When an O atom (bonded to 2 In and 1 Zn; to 2 In and 2 Zn without the defect; 3.30 Å from the defect) at an O vacancy (charge +2; the missing O was bonded to 1 In, 1 Ga and 2 Zn; nearest metals Zn at 1.9 Å, In at 2.4 Å, Zn at 2.8 Å, Ga at 2.8 Å and Ga at 3.6 Å) in amorphous phase of In-Ga-Zn-O with 2:1:1 cation stoichiometry is calculated with r²SCAN (remark: such values missed their lab check; a learned potential made the glass; includes a lasting rearrangement of the glass), the C_Q(¹⁷O) is 3.04 MHz and the asymmetry parameter η of the electric field gradient tensor is 0.53. When an O atom (bonded to 3 In; 2.80 Å from the defect) at interstitial H (charge +1; as a hydroxyl; nearest metals In at 2.6 Å, In at 2.8 Å, In at 2.9 Å, In at 3.2 Å and In at 3.3 Å) in a-In$_2$O$_3$ is calculated with HSE06 on r2SCAN geometries (remark: such values missed their lab check; a learned potential made the glass), the C_Q(¹⁷O) is 5.81 MHz. We ran LAK on r2SCAN geometries on an O atom (neighbours In at 2.05 Å (which has 5 O), In at 2.06 Å (4 O), In at 2.17 Å (5 O); 3.0 Å from the defect) at an O vacancy (charge +2; the missing O was bonded to 2 In, 1 Ga and 1 Zn; nearest metals In at 2.4 Å, In at 2.5 Å, Zn at 2.5 Å, Ga at 2.9 Å and Ga at 3.4 Å) in a-InGaZnO$_4$ (cooling rate 3 K/ps) (remark: such values missed their lab check; a learned potential made the glass) and found that its C_Q(¹⁷O) is 6.01 MHz and its asymmetry parameter η of the electric field gradient tensor is 0.36. When an O atom (bonded to 4 In; 3.57 Å from the defect) at an O vacancy holding one H (charge -1; as H on metal; the missing O was bonded to 3 In and 1 Ga; nearest metals Ga at 1.4 Å, In at 2.0 Å, In at 2.5 Å, In at 3.6 Å and Ga at 3.9 Å) in amorphous phase of In-Ga-Zn-O with 3:1:1 cation stoichiometry is calculated with HSE06 on r2SCAN geometries (remark: such values missed their lab check; a learned potential made the glass; metals trap two of the electrons, and in HSE06 such forms are almost never as stable as charge +1), the C_Q(¹⁷O) is -2.16 MHz. We ran LAK on r2SCAN geometries on an O atom (bonded to 1 Ga and 2 Zn; to 1 Ga and 3 Zn without the defect; 3.16 Å from the defect) at interstitial H (charge -1; as a hydroxyl; nearest metals Ga at 2.3 Å, Zn at 2.3 Å, Zn at 2.4 Å, Zn at 2.6 Å and Zn at 2.7 Å) in a-GaZnO (Ga:Zn = 1:2) (remark: such values missed their lab check; a learned potential made the glass; metals trap two of the electrons, and in HSE06 such forms are almost never as stable as charge +1; includes a lasting rearrangement of the glass) and found that its C_Q(¹⁷O) is 5.05 MHz. When an O atom (bonded to 1 In, 1 Ga and 1 Zn at 1.84 to 2.05 Å) (the lower in coupling of 2 such) in amorphous phase of In-Ga-Zn-O with 2:2:1 cation stoichiometry (non-defective cell, melt-quench realization 6) is calculated with r²SCAN (remark: such values missed their lab check; a learned potential made the glass), the C_Q(¹⁷O) is 5.27 MHz and the asymmetry parameter η of the electric field gradient tensor is 0.36. We ran LAK on r2SCAN geometries on an O atom (bonded to 3 Ga; 2.57 Å from the defect) at interstitial H (charge -1; as H on metal; nearest metals Ga at 1.5 Å, Ga at 2.7 Å, Ga at 2.9 Å, Ga at 3.1 Å and Ga at 3.4 Å) in a-Ga$_2$O$_3$ (remark: such values missed their lab check; a learned potential made the glass; usually not the lowest form at this charge) and found that its C_Q(¹⁷O) is 5.59 MHz. We ran HSE06 on r2SCAN geometries on an O atom (bonded to 1 In, 1 Ga and 1 Zn; 3.62 Å from the defect) at interstitial H (charge +1; as a hydroxyl; nearest metals Zn at 2.5 Å, In at 2.5 Å, Ga at 2.5 Å, Zn at 2.6 Å and In at 2.7 Å) in amorphous phase of In-Ga-Zn-O with 1:3:2 cation stoichiometry (remark: such values missed their lab check; a learned potential made the glass) and found that its C_Q(¹⁷O) is -2.28 MHz. When an O atom (bonded to 3 In at 2.14 to 2.19 Å) in amorphous phase of In-Ga-Zn-O with 4:1:1 cation stoichiometry (non-defective cell, melt-quench realization 4) is calculated with r2SCAN with semicore states (remark: such values missed their lab check; a learned potential made the glass), the C_Q(¹⁷O) is -1.73 MHz. We ran HSE06 on r2SCAN geometries on an O atom (bonded to 4 In; 2.84 Å from the defect) at interstitial H (charge +1; as a hydroxyl; nearest metals Zn at 2.2 Å, Zn at 2.6 Å, In at 2.6 Å, In at 2.7 Å and In at 2.8 Å) in amorphous In-Ga-Zn oxide (In:Ga:Zn = 4:2:3) (remark: such values missed their lab check; a learned potential made the glass) and found that its C_Q(¹⁷O) is -2.08 MHz. When an O atom (bonded to 4 Ga; 3.64 Å from the defect) at interstitial H (charge -1; as a hydroxyl; nearest metals Ga at 2.4 Å, Ga at 2.4 Å, Ga at 2.5 Å, Ga at 2.5 Å and Ga at 2.6 Å) in amorphous Ga-Zn oxide (Ga:Zn = 2:1) is calculated with LAK on r2SCAN geometries (remark: such values missed their lab check; a learned potential made the glass; metals trap two of the electrons, and in HSE06 such forms are almost never as stable as charge +1), the C_Q(¹⁷O) is 4.09 MHz. We ran r²SCAN on an O atom (bonded to 1 In and 2 Ga; 2.54 Å from the defect) at an O vacancy (charge 0; the missing O was bonded to 2 In and 2 Ga; nearest metals In at 1.9 Å, Ga at 2.2 Å, In at 2.3 Å, Ga at 2.4 Å and In at 2.9 Å) in amorphous phase of In-Ga-Zn-O with 3:2:1 cation stoichiometry (remark: such values missed their lab check; a learned potential made the glass) and found that its C_Q(¹⁷O) is 3.79 MHz and its asymmetry parameter η of the electric field gradient tensor is 0.56.